TASK gives an O vacancy with 2 N in place of 2 O beside it near the interface of amorphous Al2O3 on bixbyite In2O3(001) (0.0 Å inside the bixbyite In2O3 layer, measured from interface 1) (remark: one site in one model; one charge is only metastable; includes a wider rearrangement of the stack; the same calculation in HSE06 missed its lab check) a +3/+2 ionization level above the VBM of bixbyite In2O3 of 2.69 eV.